| formula | space group | case | method | specific surface energy [J m⁻²] |
|---|---|---|---|---|
| Yb₅Si₃ | No. 193 | (101̄1) facet, 4.8 Å film | PET-OMat-S (machine-learned potential) | 1.23 |